According to DFT (LDA), neutral antisite Sn on the Si sublattice (site 2 of 3) in SiSn [Imm2] (30-site supercell) has a mean outward shift of the defect site's first shell of neighbours of 0.181 Å and a largest shift of a host atom of 0.185 Å.
According to PBE+D3(BJ), the neutral Hf vacancy in HfZrS₄ [P-3m1] (36-site supercell) has a mean outward shift of the defect site's first shell of neighbours of -0.116 Å and a largest shift of a host atom of 0.130 Å.